First-principles data

## clean (110) surface of molybdenum, band of the in-plane vibration of H bonded to three Mo (the lower in wavenumber of 2 such; one mode per cell) at the reacting site before the step C5H5* + H* → CpH (earlier: CpH dissociates at a bond to H), cell covering 1.1 square nanometres
r2SCAN+rVV10 results
remark: not checked against measurements
infrared intensity per cell for polarization perpendicular to the surface: 0.1 km/mol

## the reaction cyclo[CH(SiH2)CHCHCHCH]* → cyclo[CH(SiH)CHCHCHCH]* + H* on Si-terminated Mo5Si3(110)
RPBE//rev-vdW-DF2 results
activation energy from the adsorbed reactant: 0.49 eV

## intralayer Co interstitial in free-standing monolayer InSe
rev-vdW-DF2 results
stable charge state at midgap Fermi level: 0.00 e

## Cl-substituted GaN (P63mc, N-site dopant fraction 6.25%, dopant concentration 2.7×10²¹ cm⁻³), neutral dopants on a regular lattice, r2SCAN cell of the dopant-free crystal, SOC off
HSE06 on r2SCAN geometries results
remark: not checked against measurements; the structure may be peculiar to so small a cell
calculated mean energy of the in-gap dopant band (VBM = 0): 2.72 eV
calculated offset from the valence band maximum to the bottom of the in-gap dopant band: 1.88 eV
calculated upper edge of the dopant-induced band in the gap with respect to the valence-band maximum: 3.07 eV
occupancy of the in-gap impurity band: 100 %
fraction of the in-gap impurity band localized on Cl: 1 %
contribution from the neighbours of Cl to the impurity band in the band gap: 45 %

## Si(CH3)4 + HBr → SiBr(CH3)3 + CH4 (gas-phase protonolysis)
r2SCAN-D4//ωB97X-D3(BJ) results
remark: the same calculation in ωB97M-V missed its lab check on activation energies
activation enthalpy at 298 K relative to the separated reactants on the singlet surface: 124.0 kJ mol⁻¹

## the third transition state in the aqueous cleavage of the Ti-O bond of Ti(OSiH3)2(OH)-OSiH3 (a cluster model of a silicate of Ti) by HF, 3 further explicit waters, etchant at 1 mol/L, a path on which the metal first binds the new group; at this point: Ti-O breaks
ωB97M-V/SMD//B3LYP-D4 results
Ti–O(leaving group) Wiberg bond index: 0.03
partial charge on the central Ti from IAO population analysis: 1.53 e
IAO-derived partial atomic charge on the O being displaced: -0.89 e

## amorphous gallium-zinc oxide (5:1 Ga:Zn), O atom (bonded to 4 Ga; 2.79 Å from the defect) at an O vacancy (charge 0; the missing O was bonded to 3 Ga; nearest metals Ga at 1.5 Å, Ga at 1.5 Å, Ga at 2.4 Å, Ga at 2.9 Å and Ga at 3.3 Å)
r2SCAN results
remark: such values missed their lab check; a learned potential made the glass
C_Q (e²qQ/h) of ¹⁷O: -2.37 MHz
EFG asymmetry parameter η: 0.67

## hydroxylated (0001) surface of α-Al2O3 with a bridging OH density of 15.3 nm⁻², Hf atom (in a molecule with no bond to the surface; bonded to 4 N) of intact adsorbed Hf(NEt2)4, θ = 0.73 nm⁻²
PBEsol ΔSCF on r2SCAN+rVV10 geometries results
remark: not checked against measurements; less sure for a transition metal in a compound
core-level Hf 4f7/2 binding-energy shift (relative to Hf bonded to 4 N in gaseous Hf(NEt2)4): -0.49 eV

## amorphous indium-zinc oxide (1:1 In:Zn), O atom (bonded to 2 In and 2 Zn at 1.96 to 2.26 Å), quenched structure 6, no defects
r2SCAN results
remark: such values missed their lab check; a learned potential made the glass
C_Q (e²qQ/h) of ¹⁷O: -1.43 MHz
EFG asymmetry parameter η: 0.24

## hydroxylated (-111)-oriented monoclinic HfO2 surface with 2.3 × 10¹⁴ terminal and 2.3 × 10¹⁴ bridging OH per cm², band of the O-H stretch of hydrogen-bonded OH bonded to two Hf (the highest in wavenumber of 3 such; one mode per cell) at the reacting site after the step O-H* + TiCl4 → O-TiCl3* + HCl, cell covering 1.3 square nanometres
PBEsol results
remark: not checked against measurements; the product may have lower forms; rough, from few k-points
integrated IR absorption intensity per cell, summed over both in-plane polarisations: 1000 km/mol

## wurtzite-structure ZnO with 8.33% of its cation sites occupied by Be, (0001) film, -3% biaxial strain, one Zn44Be4O48 SQS, lowest-barrier unconstrained switching path found, 48 f.u.
HSE06 on r2SCAN+rVV10 geometries results
calculated E_gap (at the transition state): 2.76 eV

## monoclinic ZrO2 [P21/c], Sr on Zr's site, net spin 1 μB at charge -1 and 0 μB at charge -2
HISS results
remark: one charge is never the lowest (negative U)
configuration coordinate displacement ΔQ for the -1/-2 transition: 2.93 amu^½ Å
largest atom displacement on changing charge state, -1/-2: 0.29 Å

## Ru(dmpd)2 adsorbed on Ru(10-15) precovered with 11.8 H per nm², 1.69 nm² cell, dmpd: 2,4-dimethylpentadienyl
rev-vdW-DF2 results
remark: an adsorbed state may be short-lived
net Bader charge of the adsorbate: -0.48 e
change in work function due to adsorption: -1.43 eV
maximum harmonic vibrational wavenumber of the adsorbate: 3068 cm⁻¹

## F-43m GaSb containing 2.7×10²⁰ cm⁻³ of Be_Ga defects (1.56% of Ga sites), ordered array of charge-neutral dopants, undoped lattice constants from r2SCAN+rVV10
r2SCAN results
remark: not checked against measurements
spin-orbit correction to the Fermi level's depth below the valence band maximum of the undoped host with rigid bands at the same hole density: 0.139 eV

## MFM capacitor at 0 V (ferroelectric: Pca21 Hf0.5Zr0.5O2 (001), both electrodes: Si-terminated CoSi2 (001)), 8 cation planes thick, ordered alloy, fluorite-type CoSi2 strained to fit the film, abrupt single-domain model, polarization counted from cubic fluorite, with 1/2 O removed for each outermost cation at its top interface, polarized away from the top interface, at the interface that the polarization points toward
r2SCAN+rVV10 results
remark: not checked against measurements; the electrode is strained by up to 5.1%
interfacial separation (outermost film cations to first electrode plane): 2.32 Å
vertical buckling in the electrode's terminating layer at the interface: 0.07 Å
net Bader charge on the half of the electrode adjacent to the interface: 1.65 e/nm²
⟨q_Bader⟩ of the film's outermost O atoms: -1.49 e
z(outermost O) − z(outermost cations) in the film (z pointing outward): 0.63 Å

## near-interface Si dangling bond with three Si back-bonds at SiO2/Si(001) in model 3, 0.8 Å into the Si from interface 2, total charge 0, reaction: Si• + H2O → Si-OH + H
LC-ωPBE results
remark: one path at one site in one model; the bonds that change differ from those named; the released atom ends up bonded, not free; the reactants have a lower arrangement; not checked against measurements
initial-state energy, EIS, with the lone neutral dangling bond and H2O in the gas phase as the energy zero: 0.37 eV

## Si0.5Ge0.5(100) with OH and H coadsorbed at the Si and Ge sites, respectively, of every dimer, on alternate sides of the row, O atom (in CO; bonded to C) of reacted CO (inserted into a surface Ge-Si bond), θ = 0.82 nm⁻²
HSE06 ΔSCF on r2SCAN+rVV10 geometries results
remark: one random arrangement of the alloy; other products may be lower; less sure, as electrons probably drifted into a level that the hole pulls down
O 1s core-level binding energy (CLBE, from the surface's pre-adsorption vacuum level, aligned to one measured peak): 535.44 eV

## gaseous Ir(CH3CH(CH3)O)Cl2
ωB97M-V//ωB97X-D3(BJ) results
multiplicity of the electronic ground state: 1

## Nb/Rh(110) (single adatom)
PBEsol results
remark: the same calculation in r2SCAN+rVV10 missed its lab check on barriers; the adatom is metastable, as it's lower once it enters or rearranges the surface
adatom migration barrier for hopping in the most favorable direction: 0.303 eV
Ea for hopping along the second-fastest diffusion direction: 1.865 eV
surface exchange barrier: 0.375 eV

## a single Ru adatom on α-cristobalite SiO2(101) with 2.4 OSiMe3 and 2.4 OH per nm², unreacted with the surface
HSE06+D3(BJ)//r2SCAN+rVV10 results
remark: the same calculation in r2SCAN+rVV10 missed its lab check; rests on an intact structure that is metastable against reacting with the surface
Eb = E_slab + E_atom − E_slab+atom: 0.74 eV

## CH3OH* → CH2OH* + H* on the Al-terminated D0₂₃ ZrAl3(110) surface
optB88-vdW//rev-vdW-DF2 results
remark: not checked against measurements
surface reaction energy ΔE, each adsorbate in its own cell: -0.13 eV

## clean (110) surface of tantalum, C atom (in C5H12AlO; bonded to H, O and 2 C) of reacted AlMe2(OiPr) (split into C5H12AlO (on Ta) and H (on Ta)), θ = 0.81 nm⁻²
RPBE ΔSCF on r2SCAN+rVV10 geometries results
remark: not checked against measurements; other products may be lower
core-level C 1s binding-energy shift (relative to C bonded to H, O and 2 C in gaseous AlMe2(OiPr), after adding the adsorbate-free surface's work function): -0.49 eV

## amorphous gallium-zinc oxide (2:1 Ga:Zn), Ga atom (bonded to 4 O; 3.16 Å from the defect) at an O vacancy holding one H (charge +1; as H on metal; the missing O was bonded to 2 Ga and 1 Zn; nearest metals Ga at 1.8 Å, Zn at 2.1 Å, Ga at 2.7 Å, Ga at 3.6 Å and Ga at 3.6 Å)
HSE06 on r2SCAN geometries results
remark: such values missed their lab check; a learned potential made the glass; the sign means little, as η is near 1
⁷¹Ga quadrupolar coupling constant C_Q: -18.3 MHz

## atomic N adsorbed on Ge(111), with one Cl on each top Ge atom, θ = 0.80 nm⁻²
RPBE-D3//r2SCAN+rVV10 results
remark: not checked against measurements; a bond of the surface opens
energy of adsorption, negative when adsorption is favorable: -2.80 eV
adsorption energy with respect to 1/2 N2(g): 2.25 eV